Compound; Space group; Functional; Result
Y2CuGaGe2; Pmm2; r²SCAN; "unscreened plasma energy of free electrons 3.75 eV; least unscreened plasma energy over polarisations 3.55 eV; lowest plasmon 14.83 eV; sunlight absorbed by an opaque piece 50 %; daylight through a 10 nm film 27 %; width of hyperbolic range 0.00 eV"
Y3O3S; R-3; r²SCAN + spin-orbit coupling; "valence spin splitting 0.00 meV; valence spin splitting coefficient α 0.00 eV Å; conduction spin splitting 0.00 meV; conduction spin splitting coefficient α 0.00 eV Å"
Ta4NiGe; I422; r²SCAN; "absorption of a small sphere in water (400 to 700 nm) 12 μm²/μm³; absorption of a small sphere in water (700 to 1350 nm) 4.8 μm²/μm³"
PdPtGe; F-43m; r²SCAN; "nearest neighbours (Pd–Ge) 2.52 Å; nearest neighbours (Pt–Ge) 2.52 Å"
ScFe2NiC; P4/mmm; r²SCAN; "electrons per atom (filled shells, C 2p) 3.6; band centre from the Fermi level (filled shells, C 2p) -5.14 eV"
CsLi2BaBr5; P4/mmm; r²SCAN+rVV10; mean electron mass 0.71 m_e
Ba3Au2Al4; C2/m; r²SCAN; "electrons per atom (filled shells, Ba 5p) 6.0; band centre from the Fermi level (filled shells, Ba 5p) -13.90 eV; electrons per atom (filled shells, Au 5d) 9.6; band centre from the Fermi level (filled shells, Au 5d) -5.11 eV; electrons per atom (filled shells, Al 3p) 2.7; band centre from the Fermi level (filled shells, Al 3p) -2.07 eV"
La2Pt5Ga4; Fmmm; r²SCAN; "shear modulus 53.4 GPa; Young's modulus 141 GPa; Poisson ratio 0.32; density 11.9 g/cm³; hydrostatic bulk modulus 129 GPa; universal anisotropy index 0.22"